Calculations on W₃MoS₈ (P6̄m2, No. 187) with r2SCAN and r2SCAN+rVV10 (remark: signs depend on the cell's orientation) yield a Pockels tensor component r22 (electronic part) of -0.11 pm/V.

Calculations on Na₂Ga₂GeS₆ (Fdd2, No. 43) with DFT-r2SCAN (remark: signs depend on the cell's orientation) yield a Pockels tensor component r51 (electronic part) of -1.11 pm/V, a Pockels tensor component r13 (electronic part) of -1.01 pm/V, a Pockels tensor component r23 (electronic part) of 0.65 pm/V, a Pockels tensor component r42 (electronic part) of 0.73 pm/V and a Pockels tensor component r33 (electronic part) of -0.46 pm/V.

With r2SCAN and r2SCAN+rVV10, we obtain for WMo₂Se₂S₄ (P3m1, No. 156) (remark: signs depend on the cell's orientation) a Pockels tensor component r33 (electronic part) of 1.15 pm/V, a Pockels tensor component r51 (electronic part) of -0.25 pm/V, a Pockels tensor component r13 (electronic part) of -0.09 pm/V and a Pockels tensor component r22 (electronic part) of 0.07 pm/V.

With r2SCAN and r2SCAN+rVV10, we obtain for Cd₄ZnSe₅ (R3m, No. 160) (remark: signs depend on the cell's orientation) a Pockels tensor component r33 (electronic part) of -4.00 pm/V, a Pockels tensor component r22 (electronic part) of 2.27 pm/V, a Pockels tensor component r51 (electronic part) of 1.44 pm/V and a Pockels tensor component r13 (electronic part) of 1.45 pm/V.

Calculations on ZnHfN₂ (P3m1, No. 156) with DFT-r2SCAN (remark: signs depend on the cell's orientation) yield a Pockels tensor component r22 (electronic part) of 0.68 pm/V, a Pockels tensor component r51 (electronic part) of -0.30 pm/V, a Pockels tensor component r33 (electronic part) of -0.42 pm/V and a Pockels tensor component r13 (electronic part) of -0.25 pm/V.

With r2SCAN and r2SCAN+rVV10, we obtain for 3R-gallium(II) selenide (remark: signs depend on the cell's orientation) a Pockels tensor component r22 (electronic part) of -2.21 pm/V, a Pockels tensor component r33 (electronic part) of 0.19 pm/V, a Pockels tensor component r51 (electronic part) of 0.13 pm/V and a Pockels tensor component r13 (electronic part) of 0.10 pm/V.

With r2SCAN and r2SCAN+rVV10, we obtain for 3R-molybdenum(IV) selenide (remark: signs depend on the cell's orientation) a Pockels tensor component r33 (electronic part) of 1.63 pm/V, a Pockels tensor component r51 (electronic part) of 0.13 pm/V, a Pockels tensor component r22 (electronic part) of -0.03 pm/V and a Pockels tensor component r13 (electronic part) of 0.05 pm/V.

Calculations on LiAlSe2 (Pna21) with DFT-r2SCAN (remark: signs depend on the cell's orientation) yield a Pockels tensor component r42 (electronic part) of 0.62 pm/V, a Pockels tensor component r51 (electronic part) of 0.67 pm/V, a Pockels tensor component r23 (electronic part) of 0.64 pm/V, a Pockels tensor component r13 (electronic part) of 0.67 pm/V and a Pockels tensor component r33 (electronic part) of -1.05 pm/V.

With DFT-r2SCAN, we obtain for Rb3V5O14 (P31m) (remark: signs depend on the cell's orientation) a Pockels tensor component r51 (electronic part) of 3.52 pm/V, a Pockels tensor component r13 (electronic part) of 2.08 pm/V, a Pockels tensor component r11 (electronic part) of -0.94 pm/V and a Pockels tensor component r33 (electronic part) of -0.39 pm/V.

With r2SCAN and r2SCAN+rVV10, we obtain for MgHgSe₂ (Pmn2₁, No. 31) (remark: signs depend on the cell's orientation) a Pockels tensor component r33 (electronic part) of -4.31 pm/V, a Pockels tensor component r13 (electronic part) of 1.97 pm/V, a Pockels tensor component r51 (electronic part) of 2.13 pm/V, a Pockels tensor component r23 (electronic part) of 1.53 pm/V and a Pockels tensor component r42 (electronic part) of 1.51 pm/V.

Calculations on dilithium metasilicate (Li₂SiO₃) (Cmc2₁, No. 36) with DFT-r2SCAN (remark: signs depend on the cell's orientation) yield a Pockels tensor component r33 (electronic part) of 0.39 pm/V, a Pockels tensor component r42 (electronic part) of -0.08 pm/V, a Pockels tensor component r23 (electronic part) of -0.08 pm/V, a Pockels tensor component r51 (electronic part) of 0.05 pm/V and a Pockels tensor component r13 (electronic part) of 0.05 pm/V.

Calculations on GeSi3O8 (P3221) with DFT-r2SCAN (remark: signs depend on the cell's orientation) yield a Pockels tensor component r11 (electronic part) of -0.39 pm/V and a Pockels tensor component r41 (electronic part) of 0.00 pm/V.